Simulation summary

formula & symmetry & case & functional & remark & result \\
\hline
SrCuBiS3 & Cmcm & neutral Bi vacancy, 36-atom cell & DFT-PBEsol & doubtful: the moment doesn't fit the electron count, so bands are partly filled on this k-mesh & net spin moment of the cell 0.773 μB; largest spin moment on one atom 0.058 μB \\
monoclinic KCuH$_{2}$(110) surface & C2/m & slab thickness = 4.2 Å & HISS & - & theoretical band gap 3.03 eV \\
tetragonal Sc$_{3}$CoIn$_{2}$(110) surface & P4/mmm & slab thickness = 4.5 Å & vdW-DF2 & - & work function 3.36 eV \\
triclinic AlGa$_{4}$N$_{3}$As$_{2}$ & P1 & - & DFT-PBEsol & - & hole mass (harmonic mean over directions) 1.303 m_e; shear modulus (Hill average) 67.47 GPa; Young's modulus (Hill average) 170.8 GPa; highest zone-centre vibration of the computed cell 639.8 cm⁻¹; energy of mixing from Ga5N3As2 and Al5N3As2 in the C2 structure 11.41 meV/atom; Poisson's ratio (Hill average) 0.266 \\